Calculated properties

Q: What does PBEsol+SOC give for MgAg2MnO4 (space group P2/m)?
A: The highest spin magnetic moment among all atomic sites is 2.746 μ_B and the largest orbital moment magnitude on any atom is 0.019 μ_B.

Q: What does SOGGA11-X give for TlCrF6 (space group R-3) (+0.75% biaxial strain in the (0001) plane)?
A: The highest spin magnetic moment among all atomic sites is 2.862 μ_B.